Computed values

When a neutral P vacancy in BPSe4 (I-4) (30-atom cell, from the pure elements) is calculated with DFT (PBEsol), the defect formation enthalpy ΔHf is 2.35 eV.
We ran r2SCAN-L on a neutral H interstitial in In3BN4 (P-43m) (64-atom cell, from the pure elements) (remark: doubtful: it includes the strain energy of another functional's geometry) and found that its defect formation enthalpy ΔHf is -0.50 eV.
When the point defect v_Ge^{0} (next to 4 Ir and 5 Ni) in Ge2 Ir1 Ni3 (Pmc2_1) (pure-element reservoirs, 24-atom supercell) is calculated with SevenNet-0 (machine-learned potential), the defect formation enthalpy ΔHf is 2.03 eV.
We ran SCAN+rVV10 on the point defect v_Si^{0} (site 1 of 2) in 6R-CaSi2 (R-3m) (silicon-rich, 24 atoms/cell) (remark: doubtful: it includes the strain energy of another functional's geometry) and found that its defect formation enthalpy ΔHf is 1.12 eV.
When the point defect H_i^{0} in Ga1 N8 Sc1 Y6 (R-3m) (pure-element reservoirs, 48-atom supercell) is calculated with DFT-LDA (remark: doubtful: it includes the strain energy of another functional's geometry), the defect formation enthalpy ΔHf is -0.25 eV.
We ran OFR2 on a neutral Cu vacancy in CuHg2InSe4 (Cm) (32-atom cell, from the pure elements) (remark: doubtful: it includes the strain energy of another functional's geometry) and found that its defect formation enthalpy ΔHf is 0.64 eV.
We ran SevenNet-0 (machine-learned potential) on the point defect v_Al^{0} (site 1 of 5) in Al5 As5 In2 P2 (Cm) (pure-element reservoirs, 42-atom supercell) and found that its defect formation enthalpy ΔHf is 2.52 eV.
When the point defect v_N^{0} (next to 2 Mo and 4 Zr) in C2 Mo1 N2 Zr3 (P1) (pure-element reservoirs, 32-atom supercell) is calculated with HSE06 hybrid DFT (remark: doubtful: it includes the strain energy of another functional's geometry), the defect formation enthalpy ΔHf is 1.63 eV.